| crystal | case | theory | remark | segregation energy from the film's middle (negative if favorable) [eV per Ti] |
|---|---|---|---|---|
| a free-standing (101) film of 6 cation layers cut from tetragonal (P42/nmc) Hf0.5Zr0.5O2 | indexed on a 3.6 × 3.6 × 5.2 Å cell, Hf and Zr in alternate planes, bare, doped with 1 Ti for Hf per 45 Å² cell, dopants in the outermost cation layer | r²SCAN+rVV10 | this method missed its lab check; the doped film is only metastable | 0.014 |
| unsupported (101) nanosheet comprising 6 cationic layers of t-HfO$_{2}$ (P42/nmc) | indexed on a 3.6 × 3.6 × 5.2 Å cell, bare, doped with 1 Ti for Hf per 45 Å² cell, dopants in the outermost cation layer | r²SCAN+rVV10 | this method missed its lab check; includes the doped film's leaving its phase | -0.885 |
| free-standing ZrO$_{2}$ slab (parent phase: polar orthorhombic Pca21, orientation: (100), cation layers: 6) | polar axis c, 1×2 cell, bare, doped with 1 Ti for Zr per 51 Å² cell, dopants in the outermost cation layer | PBEsol on r²SCAN+rVV10 geometries | the same calculation in r2SCAN+rVV10 missed its lab check; includes the doped film's leaving its phase with the dopants in the middle | -0.330 |